Computed values

O2CH-loss channel giving rearranged [Al(O2CH)]⁻ in gas-phase DEA to Al(O2CH)2
functional: CCSD(T)//ωB97X-D3(BJ)
remark: not checked against measurements
thermochemical threshold Eth(0 K): 3.87 eV

galena (PbS) [Fm-3m], interstitial Ta
functional: HSE06 + a hydrogenic model with r2SCAN's band mass
remark: a lower state may be missing; spin-orbit coupling matters here, and is left out; less sure for a partly filled d or f shell; this method missed its lab check
(0/+) defect level above the top of the valence band: 0.80 eV
donor ionization energy (0/+): 0.00 eV